CaAu4Ge2 [C2/m, no. 12] was studied in r2SCAN, where its mass density equals 11.20 g/cm^3, its E_hull (compound itself excluded from the hull) equals 31 meV per atom, its cohesion energy equals 3.71 eV per atom and its N(E_F) equals 0.19 per eV per atom.